compound & space group & case & functional & remark & result \\
\hline
T-phase (P4mm) KNbO$_3$ (001) layer between two grounded V (001) contacts & - & 16 cation planes thick, ending in NbO2 below and KO above, bcc V strained to fit the film, abrupt single-domain model, polarized away from the top interface & r²SCAN+rVV10 & not checked against measurements; the electrode is strained by up to 5.8%; sensitive to the k-mesh; carriers spilled into the film in r2SCAN+rVV10, so barriers and fields reflect a pinned band edge, not the interface & out-of-plane electric field E$_{film}$ (negative if opposed to the polarization P) 0.5 MV/cm \\
H-covered In$_{0.5}$Ga$_{0.5}$P(001), 2×2 reconstructed & - & reaction Ga(C2H5)3(g) + H* → Ga(C2H5)2* + C2H6(g) (exchange with a surface group; the molecule's C atom bonds to the surface group's H atom, and the rest of the molecule stays on the surface) at a surface P atom, dimers with one H each, 1.28 nm² simulation cell & HSE06-D3(BJ)//r²SCAN+rVV10 & not checked against measurements; one random arrangement of the alloy & E$_{ads}$ before reaction (negative = bound) -1.51 eV; reaction energy after desorption of the gaseous product, relative to the separated reactants -1.43 eV; ΔE$_{rxn}$ from the separated reactants to the adsorbed products, prior to desorption -1.79 eV; E$_{des}$ of the gaseous product 0.36 eV \\
Nb_4 on clean AlN(10$\bar{1}$0) & - & prior to any reaction with the substrate & HSE06+D3(BJ)//r²SCAN+rVV10 & the same calculation in r2SCAN+rVV10 missed its lab check; the flat form isn't level & E$_{upright}$/heaped − E$_{flat}$ 1.30 eV \\
clean Mo(110) single-crystal surface & - & ordered monolayer of the phosphonic acid C7H9O3P (R-PO(OH)2 → RPO3H* + ½ H2, R = benzyl), areal density 4.77 nm⁻², 2-molecule supercell & r²SCAN+rVV10 on rev-vdW-DF2 geometries & not checked against measurements & average reaction energy per adsorbate (uncoated surface and gas as reference, negative = favourable) -3.23 eV; substrate work function before coating 4.76 eV \\
gas-phase TeH(hmds) → TeH + hmds & - & hmds: bis(trimethylsilyl)amido & B2GP-PLYP-D3(BJ)//ωB97X-D3(BJ) & not checked against measurements & D_0 2.41 eV \\
Y$_2$O$_3$ (amorphous) & - & reaction Y-O + H2 → Y-H + H-O of one molecule with one Y-O bond, at one representative 2.49 Å Y–O bond, attacked Y coordinated by 5 O, leaving O by 4 Y at 102°, 114° and 115° to that bond & PBE0-D3(BJ) on r²SCAN+rVV10 geometries & the same calculation in r2SCAN+rVV10 missed its lab check on reaction energies; a learned potential made the glass; other bonds change too; the search is unsure in glasses with a metal; the molecule falls apart with no barrier & energy of reaction from the separated gas molecule and glass, negative when energetically favored 0.48 eV \\
3C-SiC & F-43m & interstitial Si, 3C polytype, charge +2, spin 1, about C3v symmetry, nucleus: Si with 4 C at 1.81 to 2.00 Å and 1 Si at 2.40 Å, 2.4 Å from the atom with the most spin, mean of 3 alike & PBEsol on HSE06 geometries & the ground state is unsure; the cell is far too small for this state; the isotropic part lacks core polarization & ²⁹Si Fermi contact term -3.58 MHz; anisotropic HF interaction constant b for ²⁹Si (defined by A∥ = a + 2b) -1.55 MHz \\
polar Pca2₁ orthorhombic Hf$_{0.5}$Zr$_{0.5}$O$_2$ & - & -1% biaxially strained (101) film, disorder represented by a single Hf$_{16}$Zr$_{16}$O$_{64}$ SQS, concerted polarization flip, polar and spacer layers exchanging roles & HSE06 on r²SCAN+rVV10 geometries & not checked against measurements; may be too low, as this method's own top may lie elsewhere & ferroelectric switching energy barrier 32.4 meV per formula unit \\
aqueous-phase Si–Sb bond cleavage of SiF$_3$–SbH$_2$ by the OH⁻ anion (cluster model of Si doped with Sb) & - & microsolvated by 3 extra waters, 1 mol/L etchant, associative route & LC-ωPBE-D3(BJ)/SMD//B3LYP-D4 & this method missed its lab check & largest free energy barrier at 25 °C measured from the reactants or any preceding minimum 44.1 kJ/mol; log₁₀(k$_{TST}$/s⁻¹) per bond (25 °C, [etchant] = 1 M) 5.1 \\
single Ag interstitial in amorphous SiOₓ, x = 1.5 & - & q = 0, cell-to-cell mean & PBEsol on r²SCAN geometries & not checked against measurements; the glass is a bond-switching model; charge or spin leaves the guest in some cells & migration barrier over 10 Å from the lowest-energy site 1.07 eV \\
bulk solid MgCl$_2$ & R-3m & etch reaction MgCl2(s) + 2 CNCH3(g) → MgCl2(CNCH3)2(g) & r²SCAN+rVV10 & - & overall reaction energy per atom removed 0.76 eV \\
NH$_2$O⁻-induced splitting of Si(GeH$_3$)$_2$(OH)-GeH$_3$ (SiGe model cluster) at its Si–Ge bond under aqueous conditions & - & microsolvated by 3 extra waters, 1 mol/L etchant, associative route & ωB97M-V/C-PCM//B3LYP-D4 & this method missed its lab check; ωB97M-V's barriers for Ge and SiGe are far above those from measured etch rates & largest free energy barrier at 25 °C measured from the reactants or any preceding minimum 38.3 kJ/mol; log₁₀(k$_{TST}$/s⁻¹) per bond (25 °C, [etchant] = 1 M) 6.1 \\
GaAs & F-43m & B on Ga's site at the As core of the perfect 60° dislocation, Burgers vector 1/2⟨110⟩, line along ⟨110⟩, glide plane (111), core structure: glide set, with a 5/7 ring and a single period, one defect per 16.0 Å of line & r2SCAN & - & shortest interatomic distance from B in the bulk crystal (charge state 0) 2.17 Å; Lowdin charge of B, bulk defect in charge state 0 -0.37 e; relaxation volume in the bulk, charge state 0 -21.4 Å3 \\
O-vacancy center plus extra F in the near-interface region of the Si$_4$O$_5$N$_2$/Si(001) structure & - & 4.7 Å deep in a-Si$_4$O$_5$N$_2$, measured from interface 1 & r2SCAN & one site in one model; the defect moves or rebonds away from this site; its rebonding leaves an atom further out short of a bond; not checked against measurements & E$_b$ (>0 bound) vs. interstitial F at 4.7 Å in a-Si$_4$O$_5$N$_2$, E$_F$ = E$_{VBM}$(Si) 2.58 eV \\
interstitially incorporated Zr in amorphous Si$_3$N$_4$ & - & q = +1 e, Fermi level in mid-gap, arithmetic mean over the global-minimum sites of the cells & r2SCAN & not checked against measurements; a learned potential made the glass; the guest binds to a flaw of the glass in some cells; an electronic state is unsure & solution energy with respect to elemental bulk Zr 0.11 eV; incorporation energy relative to an isolated Zr atom -5.56 eV \\
amorphous In-Ga-Zn oxide (In:Ga:Zn = 1:3:6) & - & Zn atom (bonded to 5 O at 2.01 to 2.19 Å), defect-free, quenched sample 5 & r2SCAN & such values missed their lab check; a learned potential made the glass & ⁶⁷Zn quadrupolar coupling constant C_Q 12.8 MHz; asymmetry parameter η of the electric field gradient tensor 0.81 \\
wurtzite GaN & - & V$_{\mathrm{N}}$-O$_{\mathrm{N}}$ associate, net magnetization 1 μB (q = +1), 0 μB (q = 0) & r2SCAN & such energies were too low in their lab check & vertical optical transition energy for electron ionization at q = 0 1.12 eV; classical (Franck-Condon) emission energy for radiative hole capture at charge 0 1.25 eV \\
diamond-cubic Ge & - & N$_{\mathrm{Ge}}$-Al$_{\mathrm{Ge}}$ associate, at the measured lattice, charge -1, spin 1/2, about Cs symmetry, nucleus: Ge with 4 Ge at 2.44 to 2.45 Å, 2.45 Å from the atom with the most spin, mean of 2 alike & DD-PBE0 on HSE06 geometries & this charge is never the stable one; the isotropic part lacks core polarization & isotropic ⁷³Ge hyperfine constant -5.05 MHz; ⁷³Ge anisotropic hf coupling A$_{aniso}$ (A∥ = A$_{iso}$ + 2A_aniso) -1.81 MHz \\
gaseous BPhCl & - & name: chloro(phenyl)boron & ωB97M-V//ωB97X-D3(BJ) & not checked against measurements; a ground state's spin is unsure & AEA 0.87 eV \\
heavily doped ZnTe (F-43m) with 3.12% substitution of Te by Sb ([Sb] = 5.6×10²⁰ cm⁻³) & - & periodically repeated neutral impurity, at the pure host's r2SCAN+rVV10 lattice constants, SOC not included & LAK on r²SCAN geometries & the same calculation in HSE06 missed its lab check & calculated bandgap shift of the undoped host with the same number of holes and a uniform compensating background 0.003 eV; optical bandgap increase of the undoped host with as many holes in a homogeneous neutralizing background 0.293 eV; optical mass of the pristine host at the same hole density with compensating jellium 0.530 m0; ħω_p (unscreened, undoped host with jellium background, equal hole density) 1.20 eV \\
clean Au(111) single-crystal surface & - & ordered monolayer of the alkyne C12H5F17 (R-C≡CH → RCC* + ½ H2, R = 1H,1H,2H,2H-perfluorodecyl), areal density 2.75 nm⁻², 1-molecule supercell & rev-vdW-DF2 & this kind of calculation missed its lab check; such tilts were far too large; without the herringbone reconstruction & tail-group tilt (from surface normal) 49 degrees \\
amorphous WO3 & - & one Ar atom, at one cell's bottleneck, centred 3.4 Å from the nearest atom of the undisturbed glass, closest contact Ar to O 3.40 Å & rev-vdW-DF2 on r²SCAN+rVV10 geometries & not checked against measurements; a learned potential made the glass; its cells are open ones, with large voids; one of the path's saddles is unconfirmed, so the barrier may be too low & permeation barrier (highest point on the lowest-barrier path through the glass, relative to the free gas) -0.10 eV \\
rutile TiO2 & P42/mnm & Pd on Ti's site, charge +1, spin 1/2, about C1 symmetry, nucleus: Ti with 6 O at 1.89 to 2.04 Å, 4.57 Å from the atom with the most spin & DD-PBE0 on HSE06 geometries & hardly checked against measurements for such a metal; a lower, rearranged state exists & A$_{iso}$(⁴⁷Ti) -0.37 MHz; ⁴⁷Ti anisotropic hyperfine coupling b (A∥ = a + 2b) -0.14 MHz \\
amorphous In-Ga-Zn-O (In:Ga:Zn = 4:1:1) & - & In atom (with a share of the trapped electrons; neighbours O at 2.12 and 2.16 Å; H at 1.82 Å; nearest metal In at 2.86 Å; 1.44 Å from the defect) at an O vacancy holding one H (charge -1; as H on metal; the missing O was bonded to 3 In; nearest metals In at 1.4 Å, In at 2.2 Å, In at 2.6 Å, In at 3.6 Å and Ga at 3.8 Å) & HSE06 ΔSCF on r²SCAN geometries & not checked against measurements; a learned potential made the glass; metals trap two of the electrons, and in HSE06 such forms are almost never as stable as charge +1; includes a lasting rearrangement of the glass; without the cell's charged background, about 0.2 eV higher per unit of positive charge & In 3d core-level binding energy shift relative to the In average in the defect-free film 0.15 eV \\